Within rev-vdW-DF2, Zr(N(CH3)2)2 adsorbed on Al-terminated D023-ZrAl3(110) is found to have a shortest interfacial Zr–Al bond, adsorbate Zr to surface Al of 2.72 Å, a shortest interfacial N–Al bond, adsorbate N to surface Al of 2.03 Å, a length of the longest Zr-N bond within the adsorbed species of 2.27 Å, a length of the longest C-N bond within the adsorbed species of 1.48 Å and an intra-adsorbate Zr–C bond length of 2.78 Å.